Formula & Case & Method & Minimum Hf–OH bond distance [Å] & Longest Hf–O(hydroxo) distance [Å] & d_min(Hf–OH2) [Å] & max. hafnium–water bond length r(Hf–O_w) [Å] \\
\hline
aqueous [Hf(OH)4(H2O)2] & distorted octahedral, singlet & B3LYP-D4/C-PCM with no outer waters & 2.021 & 2.040 & 2.356 & 2.368 \\